Computed values

Calculations on γ-iron oxyhydroxide (Cmc21) with DFT-r2SCAN yield a net magnetic moment μ of 0.00 Bohr magnetons per atom.
Calculations on TiCuGe (Pnma) with r²SCAN+rVV10 yield a ΔEf of -0.48 eV per atom.